Calculated properties

Formula	Symmetry	System	Functional	Remark	Result
F on O's site in amorphous In-Ga-Zn oxide (In:Ga:Zn = 1:3:6)	-	at an O site originally bonded to Zn at 1.93 Å, Zn at 1.98 Å, Zn at 2.00 Å, Zn at 2.11 Å	DFT-r2SCAN	a learned potential made the glass; not checked against measurements; one site in one model	energy of reaction of ½F2 with the oxygen vacancy of charge 0 to give a filled site of charge +1 (Fermi level at the bottom of the conduction band, negative if energetically favourable) -4.58 eV; energy of reaction of ½F2 with the oxygen vacancy of charge +2 to give a filled site of charge +1 (Fermi level at the bottom of the conduction band, negative if energetically favourable) -5.19 eV
surface reaction WHF5* + H* ⟶ WF5* + H2* on the W(110) slab	-	-	r2SCAN+rVV10//rev-vdW-DF2	the same calculation in rev-vdW-DF2 missed its lab check; only an estimate, as no saddle converged	reaction barrier referenced to the separately adsorbed reactants 0.78 eV
β-N4Si3	-	hydrogen interstitial complexed with aluminum at the silicon position, charge -1, spin 1/2, about Cs symmetry, nucleus: N with 2 Si at 1.70 Å and 1 Al at 1.84 Å, 2.37 Å from the atom with the most spin	DFT-HSE06	this charge is never the stable one	¹⁴N A-tensor eigenvalue of smallest magnitude 4.93 MHz; ¹⁴N HFC principal value A_ii (second largest in magnitude) 4.98 MHz; largest-magnitude principal component of the nitrogen-14 hyperfine interaction 16.1 MHz; part of the ¹⁴N hyperfine constant a_iso due to core-electron spin polarization -3.44 MHz
substitutional N on the O site in amorphous Ga-Zn-O (Ga:Zn = 1:5)	-	on the site of a host O formerly bound to Zn (1.82 Å), Zn (2.05 Å), Zn (2.12 Å) and Zn (2.18 Å)	DD-PBE0	a learned potential made the glass; not checked against measurements, and a related check on crystals missed; a single hole may be bound too weakly; one site in one model	effective electron–electron correlation energy U 0.68 eV
freestanding (0001)-oriented α-Al2O3 (corundum structure, R-3c) film 8 cation layers thick	-	indexed with a = 4.8 Å, b = 4.8 Å, c = 13.0 Å, coverage of 2 H2O per 20 Å² on each surface	r2SCAN+rVV10	not checked against measurements; some molecules are loosely bound and turn easily; sensitive to the arrangement of H; the k-mesh can miss a band edge	electron affinity (EA) based on the bulk conduction band edge, averaged over the top and bottom surfaces 0.18 eV
B-O5Ta2	C2/c, No. 15	zinc at the tantalum position, using elemental reference phases for the atomic chemical potentials	r2SCAN with HSE06 band edges	not checked against measurements	defect formation energy with E_F halfway between the VBM and CBM 7.71 eV; preferred defect charge q with the electron chemical potential at mid-gap -3 e
gas-phase electron-impact dissociative ionization FeI(CO) + e⁻ → I⁺ + Fe(CO) + 2e⁻	-	-	PBE0-D3(BJ)//ωB97X-D3(BJ)	not checked against measurements; includes a large, rough spin-orbit shift; a ground state's spin is unsure	thermodynamic threshold (T = 0 K) 14.05 eV
CHCHCHC adsorbed on Al-terminated Al3Ti(110)	-	-	rev-vdW-DF2	-	shortest C–Al bond length between adsorbate and surface 2.04 angstrom; shortest C–Ti bond length between adsorbate and surface 2.05 angstrom; r_max(C–C), adsorbate-internal bonds 1.44 angstrom; intra-adsorbate C–H bond length 1.10 angstrom
Ni substituting for Al at the Σ5 (310)[001] symmetric tilt grain boundary in CsCl-type NiAl	-	one antisite atom per 0.78 nm²	DFT-PBEsol	not checked against measurements	change in interfacial cohesion per antisite atom from the Rice-Wang thermodynamic model (negative = embrittling), antisite atom staying in the site where the cleavage finds it 0.80 eV
SiHBr3(a) → SiBr3(a) + H(a) on the Si-terminated (111) face of TiSi2, Strukturbericht C54	-	-	r2SCAN+rVV10//rev-vdW-DF2	not checked against measurements	reaction energy with each species adsorbed separately -0.80 eV
the gas-phase abstraction WO2Cl2 + CH3 → WO2Cl + CH3Cl	-	-	CCSD(T)//ωB97X-D3(BJ)	the same calculation in ωB97M-V missed its lab check on transition metals' reaction enthalpies; strong spin-orbit coupling is left out	ΔH_rxn at 298 K 97.1 kJ mol⁻¹
rutile O2Sn	P4_2/mnm, No. 136	O vacancy, +2 charge state, 1 × 10²⁰ defects per cm³, excluding phonon scattering by free carriers	PBEsol (partly with r2SCAN force constants) + T-matrix and Boltzmann transport	the same calculation in r2SCAN missed its lab check on dopants that give free carriers; the defect's scattering is probably a little low; a lower structure may have been missed; this charge state may not be the stable one	average rate of phonon scattering by defects at 1.5 THz 2.6 ns⁻¹; average rate of phonon scattering by defects at 2 THz 12 ns⁻¹; average rate of phonon scattering by defects at 3 THz 65 ns⁻¹; average rate of phonon scattering by defects at 4 THz 60 ns⁻¹; average rate of phonon scattering by defects at 6 THz 90 ns⁻¹; average rate of phonon scattering by defects at 8 THz 71 ns⁻¹
H-covered Rh(111) at a coverage of 8.0 H atoms/nm², starting from the clean surface	-	removal of one surface atom as Rh(g), 0.75 nm² surface cell	r2SCAN+rVV10	not checked against measurements; an upper bound; its electronic state is in doubt; r2SCAN+rVV10's magnetism here may be an artefact	lowest-energy removal cost among the sites examined, any ligands taken off the surface 7.06 eV
substitutional N at the O site in a-InGaZnO with In:Ga:Zn = 5:1:3	-	first shell of the O site before the defect is introduced: Ga at 1.88 Å, In at 2.16, 2.18 and 2.23 Å	DFT-r2SCAN	a learned potential made the glass; not checked against measurements, and a related check on crystals missed; one site in one model	(+/-) CTL above the VBM 0.64 eV
cubic AlIr	Pm-3m, No. 221	fluorine interstitial	DFT-r2SCAN	-	defect relaxation volume (216-site supercell) 15.1 Å³; separation between the defect atom and its nearest Al neighbour 1.78 angstrom; Bader net charge of the fluorine atom forming the defect -0.99 e
gaseous C2H5Cl	-	name: chloroethane	r2SCAN-D4//ωB97X-D3(BJ)	not checked against measurements; not a one-electron transition, so may not be a spectrum's first strong band	anion VDE (anion is a weakly bound complex of fragments) 3.21 eV
rutile TiO2	P42/mnm	Cu on Ti's site, charge -1, spin 1, about D2h symmetry, nucleus: Ti with 6 O at 1.92 to 2.00 Å, 3.54 Å from the atom with the most spin, mean of 4 alike	DFT-HSE06	hardly checked against measurements for such a metal	A_iso(⁴⁷Ti) -0.30 MHz; dipolar hyperfine constant T for ⁴⁷Ti (A∥ = a_iso + 2T) -0.24 MHz
single-electron reduction of the [IrCl3(H2O)3]⁺ cation to its neutral form in water	-	-	ωB97M-V/C-PCM//B3LYP-D4 with no outer waters and a literature proton hydration energy	the same calculation in ωB97M-V/SMD missed its lab check	standard reduction potential vs. SHE 2.51 V
Mg–Nb pair (neutral atoms, isolated)	-	energy: CM frame, scattering: classical, potential: repulsive part, state: lowest found	scalar-relativistic MP2	not checked against measurements	diffusion cross-section Q⁽¹⁾ at E = 100 eV 3.70 Å²
substitutional Cl on Si sites at the MoSi2(110)/TaN(0001) interface (tetragonal MoSi2, Ta-terminated WC-type TaN)	-	Γ = 1/0.71 atoms/nm², 4:9 interface supercell, twisted by 0.1°, TaN lattice strained 2.8% and 2.5%	DFT-r2SCAN	this method missed its lab check; an idealized interface, with no sites tried inside the TaN; the host has moments that may be an artifact; the conductor would break within itself first	change in ideal work of separation per segregant atom, Rice-Wang thermodynamic model, segregant on the TaN fracture surface (negative if embrittling) -5.18 eV; solute effect on work of separation, ΔW_sep per unit area, solute on the TaN cleavage surface -1.17 J m-2
rock-salt MgO with 1 Be for Mg in 16 formula units	-	(001) film at +2% biaxial strain, space group Cm, pseudocubic axes a ≤ b	DFT-PBEsol	the same calculation in PBEsol on the r2SCAN+rVV10 structure missed its lab check	optical relative permittivity parallel to a 3.25; relative permittivity at optical frequencies for E ∥ b 3.25; high-frequency dielectric constant along c 3.18
oxidative addition [Rh(Me-amd)(CO)2] + NH3 → [RhH(Me-amd)(NH2)(CO)2] in the gas phase	-	Me-amd: N,N'-dimethylacetamidinate	transition-state theory with Eckart tunneling on PW6B95-D3(BJ)//ωB97X-D3(BJ)	the same calculation in ωB97M-V missed its lab check on rates; may be far slower at low pressure	log10 rate constant (cm3 molecule-1 s-1, 100 °C, high-P limit) -39.2; log10 rate constant (cm3 molecule-1 s-1, 200 °C, high-P limit) -33.8; log10 rate constant (cm3 molecule-1 s-1, 300 °C, high-P limit) -30.3; log10 rate constant (cm3 molecule-1 s-1, 400 °C, high-P limit) -27.7
wurtzite GaN	P63mc	O on N's site next to a vacancy of Ga, charge 0, spin 1, about Cs symmetry, nucleus: Ga with 4 N at 1.92 to 1.95 Å, 1.92 Å from the atom with the most spin, mean of 2 alike, the higher in isotropic coupling's size of 2 such	r2SCAN on HSE06 geometries	the ground state is unsure; the isotropic part lacks core polarization; in a test radical the isotropic part was over 25% off the all-electron value	isotropic hf interaction constant a of ⁶⁹Ga -51.4 MHz; ⁶⁹Ga anisotropic hyperfine parameter b (A∥ = a + 2b) 0.53 MHz
the reaction Mo(NH2)* → Mo* + NH2* on Mo/N-terminated β-Mo2N(001)	-	-	rev-vdW-DF2	-	Mo-N bond length in the transition state (breaking bond) 2.63 angstrom; imaginary frequency of the transition state (magnitude, rigid slab) 96 1/cm; q_Bader(ads) at the TS -0.15 e; change in forward activation energy on including zero-point energy -0.03 eV